DFT results

Task: estimate the r2SCAN+U result for ZnFeGaO4 in Imma.
Answer: largest site-resolved magnetic moment 4.02 μB, volume magnetization μ0M 0.00 T and energy of the lowest non-ferromagnetic order relative to the ferromagnetic state -11 meV per magnetic atom

Q: What does r2SCAN+rVV10 give for AgHgSbSe4 in I-4?
A: The mean atomic volume is 27.3 Å³ per atom.